{"formula": "CH3OH adsorbed on Ru(10-15) precovered with trimethylenemethane at 2.2 per nm²", "case": "1.35 nm² cell, tmm: trimethylenemethane", "xc": "rev-vdW-DF2", "remark": "the layer rearranges into a lower form than its reference; the layer has a lower arrangement that the search missed; the search may have missed a lower arrangement of the layer", "shortest bond from adsorbate O to surface Ru [Å]": 2.29, "longest C-H bond length within the adsorbate [Å]": 1.11, "C-O bond length within the adsorbate [Å]": 1.44, "O-H bond length within the adsorbate [Å]": 1.00}